{"compound": "BaMnTe2", "space_group": "Pnma", "method": "HSE06", "theoretical least direct gap [eV]": 2.17}